TlAgCd$_{6}$O$_{8}$ [#225] by r²SCAN => bulk elastic modulus 143 GPa
Mn$_{2}$Fe$_{5}$GaN$_{8}$ [#8] by r²SCAN => bulk elastic modulus 167 GPa
TaCoAs$_{2}$ [#62] by GGA-PBEsol => bulk elastic modulus 160 GPa
MoMnC [Fdd2] by GGA-PBEsol => bulk elastic modulus 217 GPa
CaBr2F8 [I422] by r2SCAN+rVV10 => bulk elastic modulus 37 GPa
Tm5ZrMnCo9Si2 [P3m1] by r²SCAN => bulk elastic modulus 131 GPa
Mo$_{4}$Co$_{4}$Si$_{7}$ [#139] by r²SCAN => bulk elastic modulus 239 GPa
MoH2F8 [Cmc21] by r2SCAN+rVV10 => bulk elastic modulus 15 GPa
Ti$_{6}$Fe$_{7}$Zn$_{5}$ [#194] by r²SCAN => bulk elastic modulus 131 GPa
Ni$_{2}$PtO$_{4}$ [#55] by r2SCAN+U => bulk elastic modulus 181 GPa
NiPt [#51] by r²SCAN => bulk elastic modulus 220 GPa
MnCr$_{5}$N$_{3}$ [#8] by GGA-PBEsol => bulk elastic modulus 283 GPa